Computed values

We ran r2SCAN on HSE06 geometries on a vacancy–tin defect pair (V_Ga–Sn_Ga) in GaAs (charge -1, spin 1/2, about C1 symmetry, nucleus: As with 4 Ga at 2.45 to 2.48 Å, 4.07 Å from the atom with the most spin, the higher in isotropic coupling's size of 2 such) (remark: probably depends on the cell's size; sensitive to the k-mesh) and found that its CQ(⁷⁵As) is 11.1 MHz and its atomic spin population (Voronoi partitioning) is 0.047 electrons.
When Ta on Al's site in α-Al2O3 in R-3c (charge 0, spin 1, about C3 symmetry, nucleus: Al with 6 O at 1.84 to 1.97 Å, 2.85 Å from the atom with the most spin, mean of 3 alike) is calculated with HSE, the ²⁷Al CQ is -2.18 MHz, the quadrupole asymmetry parameter is 0.54, the atomic spin population (Voronoi partitioning) is 0.007 electrons, the Np↑ − Np↓ in the atom's PAW sphere is -0.001 electrons and the d-orbital spin population in the atom's PAW sphere is 0.002 electrons.